- antiperovskite SnSr3O (space group Pm-3m): PBEsol+D3 volume per atom 26 Å^3/atom
- C15 Al2La: LDA volume per atom 21 Å^3/atom